First-principles data

formula; space group; method; result
orthorhombic VIrNiS4; Imma; DFT (r2SCAN); "mean Bader basin volume (Ni) 12.8 Å³; mean Bader basin volume (Ir) 15.4 Å³; mean Bader basin volume (V) 9.3 Å³; mean Bader basin volume (S) 19.7 Å³"
Zn6Ga; R-3; DFT (r2SCAN); "mean Bader basin volume (Zn) 15.4 Å³; mean Bader basin volume (Ga) 18.0 Å³"
trigonal GaFeVC; P-3m1; DFT (r2SCAN); "mean Bader basin volume (V) 9.3 Å³; mean Bader basin volume (Fe) 9.8 Å³; mean Bader basin volume (Ga) 16.2 Å³; mean Bader basin volume (C) 9.6 Å³"
tetragonal AuPd5As; P4/mmm; DFT (r2SCAN); "mean Bader basin volume (Pd) 16.1 Å³; mean Bader basin volume (Au) 18.0 Å³; mean Bader basin volume (As) 13.6 Å³"
triclinic Cu4P3Se4; P-1; DFT (r2SCAN); "mean Bader basin volume (Cu) 14.5 Å³; mean Bader basin volume (P) 17.0 Å³; mean Bader basin volume (Se) 27.9 Å³"
monoclinic ZnPd2Si2; C2/m; DFT (r2SCAN); "mean Bader basin volume (Pd) 18.6 Å³; mean Bader basin volume (Zn) 14.1 Å³; mean Bader basin volume (Si) 14.4 Å³"
orthorhombic NaLiFePO4F; Pnma; r2SCAN+U; "mean Bader basin volume (Na) 8.1 Å³; mean Bader basin volume (Li) 3.3 Å³; mean Bader basin volume (Fe) 9.5 Å³; mean Bader basin volume (P) 2.8 Å³; mean Bader basin volume (O) 15.4 Å³; mean Bader basin volume (F) 14.1 Å³"
tetragonal Ag3Pd12Cr; P4/mmm; DFT (r2SCAN); "mean Bader basin volume (Cr) 10.6 Å³; mean Bader basin volume (Pd) 15.7 Å³; mean Bader basin volume (Ag) 14.9 Å³"
cubic Sn2Mg6N; Fm-3m; DFT (r2SCAN); "mean Bader basin volume (Mg) 7.5 Å³; mean Bader basin volume (Sn) 52.9 Å³; mean Bader basin volume (N) 20.7 Å³"
orthorhombic CuYPbO3; Cmcm; DFT (r2SCAN); "mean Bader basin volume (Pb) 24.0 Å³; mean Bader basin volume (Y) 12.5 Å³; mean Bader basin volume (Cu) 15.9 Å³; mean Bader basin volume (O) 14.9 Å³"
triclinic C8H6ClI; P1; r2SCAN+rVV10; "mean Bader basin volume (C) 11.1 Å³; mean Bader basin volume (H) 6.3 Å³; mean Bader basin volume (I) 44.6 Å³; mean Bader basin volume (Cl) 29.6 Å³"
tetragonal AgVLa2N; P4/mmm; DFT (r2SCAN); "mean Bader basin volume (La) 23.4 Å³; mean Bader basin volume (V) 18.9 Å³; mean Bader basin volume (Ag) 30.7 Å³; mean Bader basin volume (N) 14.1 Å³"
monoclinic Ga2La2Ge; C2/m; DFT (r2SCAN); "mean Bader basin volume (La) 25.1 Å³; mean Bader basin volume (Ga) 25.2 Å³; mean Bader basin volume (Ge) 26.4 Å³"
tetragonal AlAu2Sc3; P4/mmm; DFT (r2SCAN); "mean Bader basin volume (Sc) 11.5 Å³; mean Bader basin volume (Au) 28.3 Å³; mean Bader basin volume (Al) 25.2 Å³"
InPS4; C2221; r2SCAN+rVV10; "mean Bader basin volume (In) 18.1 Å³; mean Bader basin volume (P) 10.3 Å³; mean Bader basin volume (S) 28.5 Å³"
monoclinic La10Sb3Se7; C2/m; r2SCAN+rVV10; "mean Bader basin volume (La) 23.9 Å³; mean Bader basin volume (Sb) 41.8 Å³; mean Bader basin volume (Se) 34.0 Å³"